With binary-encounter-Bethe (BEB) theory on Hartree-Fock orbitals with an ωB97M-V threshold, we obtain for gaseous Si(SiMe3)F3 (name: trifluoro(trimethylsilyl)silane) (remark: not checked against measurements) a total ionization cross section at an incident electron energy of 12 eV of 0.185 Å², a total ionization cross section at an incident electron energy of 15 eV of 1.01 Å², a total ionization cross section at an incident electron energy of 20 eV of 3.90 Å², a total ionization cross section at an incident electron energy of 30 eV of 9.32 Å², a total ionization cross section at an incident electron energy of 50 eV of 14.3 Å² and a total ionization cross section at an incident electron energy of 70 eV of 15.7 Å².